Calculated properties

Bi2O2S (space group Pnnm) (+1.5% biaxial strain in the (100) plane, other dimensions held) was studied in r2SCAN, where its strain-induced change in total energy equals 3.749 meV per atom and its mean in-plane stress σ$_∥$ (positive = tensile) equals 2.383 GPa.
tetragonal FeMn$_3$Ti$_4$ (space group I4/mmm, #139) (-0.8% axial strain in the [001] direction) was studied in SevenNet-0 (machine-learned potential), where its strain-induced change in total energy equals 0.730 meV per atom and its longitudinal stress in uniaxial tension (+) or compression (−) equals -2.185 GPa.
Within PET-OMAD-S (machine-learned potential), tetragonal VNbY$_2$O$_8$ (space group I-4m2, #119) (+0.5% equibiaxial strain in (110)) is found to have a strain-induced change in total energy of 0.370 meV per atom and a mean in-plane stress σ$_∥$ (positive = tensile) of 0.864 GPa.
monoclinic B$_4$SbAsP$_2$ (space group Pm, #6) (+4.5% shear deformation between [010] and [001]) was studied in MACE-MPA-0 (machine-learned potential), where its strain-induced change in total energy equals 4.587 meV per atom and its τ$_{shear}$ equals 2.370 GPa.
Within PET-MAD-S 1.6 (machine-learned potential), orthorhombic SnPbSeTe (space group Pmm2, #25) (+2.4% (001) biaxial strain, out-of-plane dimension fixed) is found to have a strain-induced change in total energy of 9.892 meV per atom and a mean in-plane stress σ$_∥$ (positive = tensile) of 1.987 GPa.
trigonal Mg$_6$SeS$_2$Te$_3$ (space group P31m, #157) (+1% equibiaxial strain in (0001)) was studied in PBEsol, where its strain-induced change in total energy equals 1.149 meV per atom and its mean in-plane stress σ$_∥$ (positive = tensile) equals 0.659 GPa.
Within PET-OMat-S (machine-learned potential), rhombohedral Al$_5$As$_2$Sb$_3$ (space group R-3m, #166) (+1% axial strain in the [0001] direction) is found to have a strain-induced change in total energy of 0.027 meV per atom and a longitudinal stress in uniaxial tension (+) or compression (−) of 0.054 GPa.
Within SevenNet-0 (machine-learned potential), trigonal In$_3$Ni$_2$ (space group P-3m1, #164) (+0.75% axial strain in the [11-20] direction) is found to have a strain-induced change in total energy of 0.163 meV per atom and a longitudinal stress in uniaxial tension (+) or compression (−) of 0.394 GPa.